Simulation summary

monoclinic Hg₃Mg₂Te₇Zn₂ (Cm) by PBEsol → E_form -0.40 eV atom⁻¹
trigonal Ba₂Rh (P3̄m1) by PBEsol → E_form -0.08 eV atom⁻¹
tetragonal CrMn₂Ni₅ (I4/mmm) by LDA (remark: doubtful: it includes the strain energy of another functional's geometry) → E_form 0.02 eV atom⁻¹
tetragonal Co₄Fe₆NiPd (P4mm) by SevenNet-0 (machine-learned potential) (remark: doubtful: it relaxed to a cell whose proportions differ from the given one's by over 8%) → E_form -0.04 eV atom⁻¹
rhombohedral C₃NbTaTi₂ (R3m) by r2SCAN → E_form -0.83 eV atom⁻¹
monoclinic Au₄CuPd₃ (C2/m) by vdW-DF3-opt1 (remark: doubtful: it includes the strain energy of another functional's geometry) → E_form -0.09 eV atom⁻¹
orthorhombic Ge₂NbNi₂W (Pmn2₁) by SevenNet-0 (machine-learned potential) → E_form -0.31 eV atom⁻¹
hexagonal FeSn₂Zr₆ (P6̄2m) by LDA (remark: doubtful: it includes the strain energy of another functional's geometry) → E_form -0.45 eV atom⁻¹
orthorhombic Cu₂Se₃Si (Imm2) by r2SCAN → E_form -0.35 eV atom⁻¹
orthorhombic In₃Te (Pnma) by PBEsol → E_form -0.11 eV atom⁻¹
tetragonal Fe₂OsRuSn₂Zr₂ (P4̄2m) by HSE06 → E_form -0.24 eV atom⁻¹
NaSr3PbB3N6 (R-3m) by PBEsol → E_form -0.86 eV atom⁻¹
monoclinic Mo₂Nb₂S₁₀W (Cm), 2D sheet, 1 ML by r2SCAN+D3(BJ)-ATM → E_form -1.07 eV atom⁻¹
trigonal Re₈Sc₃U (P3m1) by LDA (remark: doubtful: it includes the strain energy of another functional's geometry) → E_form -0.17 eV atom⁻¹
hexagonal Ni₂SbSc (P6₃/mmc) by PBEsol → E_form -0.63 eV atom⁻¹
monoclinic AsBrMgTe₂ (C2/m) by GAM → E_form -0.38 eV atom⁻¹
monoclinic As₂In₅NP₂ (Cm) by r2SCAN → E_form -0.24 eV atom⁻¹
tetragonal Nb₂W (I4/mmm) by HSE06 (remark: doubtful: it includes the strain energy of another functional's geometry) → E_form -0.03 eV atom⁻¹
tetragonal Al₂CoIr (P4/mmm) by SevenNet-0 (machine-learned potential) → E_form -0.81 eV atom⁻¹
Hf2Rh2Au (P4/mbm) by optB88-vdW (remark: doubtful: it includes the strain energy of another functional's geometry) → E_form -0.76 eV atom⁻¹
hexagonal Al₃Rh (P6₃/mmc) by r2SCAN+rVV10 (remark: doubtful: it includes the strain energy of another functional's geometry) → E_form -0.69 eV atom⁻¹
triclinic CdHg₅S₂Se₄ (P1) by PBEsol → E_form -0.25 eV atom⁻¹
rhombohedral Al₃Hf₂W (R3̄m) by N12 → E_form -0.35 eV atom⁻¹
B6P (R-3m) by PBEsol → E_form -0.29 eV atom⁻¹ [observed: formation enthalpy = -129.7 kJ/mol (298 K, from white phosphorus; uncertainty up to 25 kcal/mol; assumed Debye temperature used, vapour equilibrium)]
cubic AgAuMg₂ (Fm3̄m) by r2SCAN+SOC (remark: doubtful: it includes the strain energy of another functional's geometry) → E_form -0.44 eV atom⁻¹
tetragonal BeP₂ (P4₁2₁2) by HSE06 → E_form -0.39 eV atom⁻¹
monoclinic ordered Ba₁.₅Sr₁.₂₅Ca₀.₂₅Mg (C2/m) by PET-MAD-S 1.6 (machine-learned potential) → E_form -0.01 eV atom⁻¹
orthorhombic InPdSr (Pnma) by SOGGA (remark: doubtful: it includes the strain energy of another functional's geometry) → E_form -0.61 eV atom⁻¹
Sc2Pt2Ga (Immm) by r2SCAN+SOC (remark: doubtful: it includes the strain energy of another functional's geometry) → E_form -1.15 eV atom⁻¹
tetragonal BaScZn₂ (P4/mmm) by PET-OMAD-S (machine-learned potential) → E_form -0.19 eV atom⁻¹
tetragonal Au₄Cu (I4/mmm) by PET-MAD-S 1.6 (machine-learned potential) → E_form -0.02 eV atom⁻¹
monoclinic MoSe₄Zr (Cm) by r2SCAN+D3(BJ) → E_form -1.02 eV atom⁻¹